{"formula": "D019 yttrium trialuminide", "sg": "P6_3/mmc", "case": "neutral Y vacancy (V_Y), 24-atom cell, Y-rich", "xc": "PET-OMAD-S (machine-learned potential)", "defect formation enthalpy ΔH_f [eV]": 3.06}
{"formula": "CdHgSeTe", "sg": "R3m", "case": "neutral antisite Te on the Se sublattice (Te_Se), 28-atom cell, from the pure elements", "xc": "PET-OMat-S (machine-learned potential)", "defect formation enthalpy ΔH_f [eV]": 0.10}
{"formula": "Ga6As5Sb", "sg": "P1", "case": "neutral As vacancy (V_As) (site 5 of 5), 24-atom cell, from the pure elements", "xc": "rSCAN", "remark": "doubtful: it includes the strain energy of another functional's geometry", "defect formation enthalpy ΔH_f [eV]": 3.32}
{"formula": "copper", "case": "neutral N interstitial (N_i), 27-atom cell, from the pure elements", "xc": "PBE+D3", "remark": "doubtful: it includes the strain energy of another functional's geometry", "defect formation enthalpy ΔH_f [eV]": 2.43}
{"formula": "TaNbCN", "sg": "Pmm2", "case": "neutral O interstitial, 32-atom cell, from the pure elements", "xc": "SevenNet-l3i5 (machine-learned potential)", "defect formation enthalpy ΔH_f [eV]": 0.98}
{"formula": "In2PSb", "sg": "P3m1", "case": "neutral antisite In on the Sb sublattice (In_Sb) (site 2 of 2), 32-atom cell, from the pure elements", "xc": "PW91", "remark": "doubtful: it includes the strain energy of another functional's geometry", "defect formation enthalpy ΔH_f [eV]": 0.90}
{"formula": "MoW2Si6", "sg": "C222", "case": "neutral Mo vacancy (V_Mo), 36-atom cell, from the pure elements", "xc": "DFT-LDA", "remark": "doubtful: it includes the strain energy of another functional's geometry", "defect formation enthalpy ΔH_f [eV]": 2.94}
{"formula": "ZnPt5P", "sg": "P4/mmm", "case": "neutral native Pt interstitial (Pt_i), 28-atom cell, from the pure elements", "xc": "GGA-PBE", "defect formation enthalpy ΔH_f [eV]": 3.52}